Computed values

With r2SCAN meta-GGA, we obtain for HfO7Sr3Ti (#107) (biaxially strained by +1.2% in the (001) plane) a lattice constant a of 4.066 Å, a lattice constant c of 20.43 Å, a density of 5.910 g/cm³, a mean distance to the nearest neighbour of 2.138 Å, a shortest distance from Sr to its first shell of neighbours of 2.432 Å and a longest distance from Sr to its first shell of neighbours of 2.910 Å.